DFT results

non-crystalline HfO2 with 6.7 surface OH groups per square nanometer, reaction HfCl4 → HfCl3* + Cl* at a full inhibitor layer of 1,2,4-triazole (bound by triazole + OH* → C2H2N3* + H2O; 4.2 per nm²), less one molecule per cell,, at a gas pressure of 10 Pa, in a 1.19 nm² simulation cell by transition-state theory on r²SCAN+rVV10 (remark: not checked against measurements; an unconfirmed saddle; one patch of a glass that a learned potential made; the product can fall back, so it assumes a further step that takes 1 s; with estimated vibrations) => log10(net TOF / s⁻¹) at 150 °C, without competing reactions -0.6, log10(net TOF / s⁻¹) at 250 °C, without competing reactions 0.0, log10(net TOF / s⁻¹) at 350 °C, without competing reactions -1.9
W (110), bare, AlCl3 adsorbed on a full inhibitor layer of butanethiol (bound by BuSH → C4H9S* + ½ H2; 6.1 per nm²), A = 1.48 nm² per cell by r²SCAN+rVV10 (remark: not checked against measurements) => adsorption energy of the intact molecule, negative when bound -0.43 eV
bare Co(0001), reaction HfCl4 → HfCl3* + Cl* at a full inhibitor layer of butylphosphonic acid (bound by BuPO3H2 → PC4H10O3* + ½ H2; 5.4 per nm²), less one molecule per cell,, 1.47 nm² cell by r²SCAN+rVV10 (remark: not checked against measurements; the inhibitors move aside, over an unknown barrier) => reaction energy to the adsorbed products, relative to the separated reactants -1.27 eV
amorphous SiO2 with 4.1 OH per nm², reaction [C7H17NO2Si]H* + Ru(EtCp)2 → [C7H17NO2Si]Ru(EtCp)* + EtCpH (Ru(EtCp)2 = bis(ethylcyclopentadienyl)ruthenium) at a full inhibitor layer of (3-aminopropyl)triethoxysilane (bound by APTES + H* → SiC7H18NO2* + C2H6O; 1.4 per nm²), 1.45 nm² cell, gas at 10 Pa by transition-state theory on optB88-vdW//r²SCAN+rVV10 (remark: not checked against measurements; an unconfirmed saddle; one patch of a glass that a learned potential made; the separated products may be too high; the slab has a lower form; with estimated vibrations) => log10(net TOF / s⁻¹) at 150 °C, without competing reactions -21.4, log10(net TOF / s⁻¹) at 250 °C, without competing reactions -16.7, log10(net TOF / s⁻¹) at 350 °C, without competing reactions -14.3
Ru(0001), with a full layer of H in fcc hollows, reaction Ru(tmm)(CO)3 → Ru(tmm)(CO)2* + CO* (Ru(tmm)(CO)3 = tricarbonyl(trimethylenemethane)ruthenium), 1.01 nm² cell, gas at 10 Pa by transition-state theory on rev-vdW-DF2//r²SCAN+rVV10 (remark: this method missed its lab check on sticking probabilities; another reaction may be faster) => Arrhenius Ea of the reaction from the adsorbed state at 250 °C 1.37 eV, log k (base 10, k in s⁻¹) for the surface reaction from the adsorbed state at 250 °C -1.2, log10 of the reverse rate constant in s⁻¹ at 250 °C 2.7, log10 of the one-way (forward) rate per site in s⁻¹ at 250 °C, with no reverse reaction -10.9
bare Cu(110), MoCl5 adsorbed on a full inhibitor layer of butanethiol (bound by BuSH → C4H9S* + ½ H2; 5.6 per nm²), less one molecule per cell,, 1.08 nm² cell by r²SCAN+rVV10 (remark: it binds more strongly between the inhibitors; the adsorbed precursor is ionized, so this holds only at about one per cell) => shortest chlorine–hydrogen distance, from the molecule to an inhibitor 2.67 angstrom, z-position of the precursor Mo relative to the top heavy atom of the undisturbed layer 0.8 angstrom, adsorbate net charge from Bader analysis -0.68 e
bare TiN(100), reaction Mo(MeCp)(CO)2(NO) → O* + C8H7MoNO2* (Mo(MeCp)(CO)2(NO) = dicarbonyl(methylcyclopentadienyl)(nitrosyl)molybdenum) at a full inhibitor layer of bis(dimethylamino)dimethylsilane (bound by SiMe2(NMe2)2 → SiC4H12N* + C2H6N*; 1.1 per nm²), 1.78 nm² cell, gas at 10 Pa by transition-state theory on optB88-vdW//r²SCAN+rVV10 (remark: not checked against measurements; from a constrained structure, not a true saddle; its electronic state is in doubt; the rate leaves out the wait in a deeper state, so may be far too fast; the top may be a constrained point on the way into the layer; the top may be too high; with estimated vibrations) => log10(net TOF / s⁻¹) at 150 °C, without competing reactions -0.3, log10(net TOF / s⁻¹) at 250 °C, without competing reactions -0.4, log10(net TOF / s⁻¹) at 350 °C, without competing reactions -0.8
a-MoO3 surface (4.1 OH nm⁻²) representing the native oxide of molybdenum, reaction [C4H9O3P]H* + Hf(NMe2)4 → [C4H9O3P]Hf(NMe2)3* + HNMe2 (Hf(NMe2)4 = tetrakis(dimethylamido)hafnium) at a full inhibitor layer of butylphosphonic acid (bound by BuPO3H2 + OH* → PC4H10O3* + H2O; 3.4 per nm²), at a gas pressure of 10 Pa, in a 1.46 nm² simulation cell by transition-state theory on optB88-vdW//r²SCAN+rVV10 (remark: not checked against measurements; a chelated product may be lower; an upper limit; its electronic state is in doubt; may be too low, as electrons probably enter the slab's coarsely sampled conduction band; one patch of a glass that a learned potential made; with estimated vibrations) => EA (Arrhenius) for volatile product desorption at 250 °C 0.80 eV, base-10 logarithm of the product desorption rate constant in s⁻¹ at 250 °C 7.2
amorphous Al2O3 with 7.2 OH per nm², reaction C7H5O2* + H* → PhCOOH at a full inhibitor layer of benzoic acid (bound by PhCOOH + OH* → C7H5O2* + H2O; 4.5 per nm²), 1.11 nm² cell by rev-vdW-DF2//r²SCAN+rVV10 (remark: r2SCAN+rVV10 missed its lab check on layers' densities and losses; one patch of a glass that a learned potential made; the saddle may be that of another motion; the slab has a lower form) => activation energy (E_act) 1.22 eV
Mo (110), bare, reaction C11H19O2* + H2 → Hthd + H* at a full inhibitor layer of 2,2,6,6-tetramethyl-3,5-heptanedione (enol) (bound by Hthd → C11H19O2* + ½ H2; 1.3 per nm²), at a gas pressure of 10 Pa, in a 1.54 nm² simulation cell by transition-state theory on r²SCAN+rVV10 (remark: this method missed its lab check on layers' densities and losses; a bond of the adsorbed molecule is much longer than in the gas; a higher saddle may lie on the way) => Arrhenius Ea of the reaction from the adsorbed state at 250 °C 1.07 eV, log10 of the frequency factor for reaction of the adsorbed molecule in s⁻¹ at 250 °C 12.3, log k (base 10, k in s⁻¹) for the surface reaction from the adsorbed state at 250 °C 2.0
non-crystalline InGaZnO4 with 6.9 surface OH groups per square nanometer, reaction O-H* + Ru(PhEt)(Et-chd) → O-Ru(Et-chd)(PhEt·H)* (Ru(PhEt)(Et-chd) = (1-ethyl-1,4-cyclohexadiene)(ethylbenzene)ruthenium), A = 1.16 nm² per cell by optB88-vdW//r²SCAN+rVV10 (remark: r2SCAN+rVV10 missed its lab check on barriers; a higher saddle may lie on the way; a lower path may exist; an unconfirmed saddle; crowded by its periodic images; one patch of a glass that a learned potential made; the slab has a lower form) => transition-state energy relative to the adsorbed state 1.25 eV, ETS − E(separated reactants) -0.15 eV
amorphous TiO2 with 4.1 OH per nm² after the reaction O-H* + MoCp2H2 → O-MoH(C5H5)2* + H2, reaction MoH(C5H5)2* + H2 → MoH2(C5H5)2* + H* (with that H on an atom that held the fragment, and then MoC10H12 leaves to the gas), at a gas pressure of 10 Pa, in a 1.46 nm² simulation cell by transition-state theory on HSE06-D3(BJ)//r²SCAN+rVV10 (remark: not checked against measurements; one patch of a glass that a learned potential made; with estimated vibrations) => EA (Arrhenius) for volatile product desorption at 250 °C 1.38 eV, base-10 logarithm of the product desorption rate constant in s⁻¹ at 250 °C 4.8
β-Si3N4(0001) with 6.0 OH and 6.0 NH per nm², carrying the product of O-H* + RuCp2 → O-Ru(C5H5)* + CpH, reaction Ru(C5H5)* + H2 → RuH* + CpH, A = 1.50 nm² per cell by r²SCAN+rVV10 (remark: not checked against measurements; the slab has a lower form) => ΔEr for non-interacting reactants going to non-interacting products 2.64 eV
bare Rh(111), MoO2Cl2 adsorbed on a full inhibitor layer of (dimethylamino)trimethylsilane (bound by SiMe3(NMe2) → SiC5H14N* + ½ H2; 2.0 per nm²), 0.99 nm² cell by optB88-vdW//r²SCAN+rVV10 (remark: not checked against measurements; its electronic state is in doubt; r2SCAN+rVV10's magnetism here may be an artefact) => adsorption energy of the intact molecule, negative when bound -1.72 eV
bare CoSi2(111) with the surface stacking sequence Si/Co/Si, reaction HfCl4 → HfCl3* + Cl* at a full inhibitor layer of butanethiol (bound by BuSH → C4H9S* + H*; 3.6 per nm²), at a gas pressure of 10 Pa, in a 1.10 nm² simulation cell by transition-state theory on rev-vdW-DF2//r²SCAN+rVV10 (remark: not checked against measurements; an unconfirmed saddle; the product can fall back, so it assumes a further step that takes 1 s; with estimated vibrations) => log10(net TOF / s⁻¹) at 150 °C, without competing reactions -16.2, log10(net TOF / s⁻¹) at 250 °C, without competing reactions -15.6, log10(net TOF / s⁻¹) at 350 °C, without competing reactions -15.2
bare cubic TaN(100), distorted, bis(tert-butylimido)bis(dimethylamido)molybdenum adsorbed, 1.54 nm² cell by r²SCAN+rVV10 (remark: not checked against measurements; a structure isn't fully relaxed; the adsorbed molecule has a nearly broken bond; the ideal slab's distortion is peculiar to this cell) => adsorption energy of the intact molecule, negative when bound -6.69 eV
clean TiC(100) surface, tetrakis(dimethylamido)hafnium adsorbed on a full inhibitor layer of butanethiol (bound by BuSH → C4H9S* + H*; 2.5 per nm²), less one molecule per cell,, A = 1.21 nm² per cell by r²SCAN+rVV10 (remark: crowded by its periodic images) => nearest-neighbor distance from the molecule's N to surface Ti 2.36 angstrom, nearest-neighbor distance from the molecule's Hf to surface C 2.37 angstrom, z-position of the precursor Hf relative to the top heavy atom of the undisturbed layer -1.7 angstrom, adsorbate net charge from Bader analysis -0.20 e
wz-CoO(0001) with 5.7 bridging OH nm⁻², as a model of the native oxide on cobalt, reaction Ru(tmm)(CO)3 → C7H5O3Ru* + H* (by C-H scission, and then H2O leaves to the gas; Ru(tmm)(CO)3 = tricarbonyl(trimethylenemethane)ruthenium) at a full inhibitor layer of 3-hexyne (bound by hexyne + H* → C6H11*; 2.8 per nm²), at a gas pressure of 10 Pa, in a 1.40 nm² simulation cell by transition-state theory on r²SCAN+rVV10 (remark: not checked against measurements; an unconfirmed saddle; with estimated vibrations) => Arrhenius Ea of the reaction from the adsorbed state at 250 °C 2.57 eV, log10 of the frequency factor for reaction of the adsorbed molecule in s⁻¹ at 250 °C 12.9, log k (base 10, k in s⁻¹) for the surface reaction from the adsorbed state at 250 °C -11.8, log10 of the reverse rate constant in s⁻¹ at 250 °C 11.9, base-10 logarithm of the reactive sticking coefficient, 250 °C -34.0
(0001) face of 4H-SiC with a single OH on every outermost silicon, bis(cyclopentadienyl)ruthenium adsorbed, A = 0.98 nm² per cell by transition-state theory on r²SCAN+rVV10 (remark: not checked against measurements; on the hexagonally stacked one of this polytype's two terraces) => Arrhenius parameter Ea of molecular desorption at 250 °C 0.45 eV, log10 A (s⁻¹), molecular desorption, 250 °C 16.3, common logarithm of k_des in s⁻¹ for the molecularly adsorbed species leaving intact at 150 °C 10.9, common logarithm of k_des in s⁻¹ for the molecularly adsorbed species leaving intact at 250 °C 11.9, common logarithm of k_des in s⁻¹ for the molecularly adsorbed species leaving intact at 350 °C 12.6, common logarithm of k_des in s⁻¹ for the molecularly adsorbed species leaving intact at 450 °C 13.1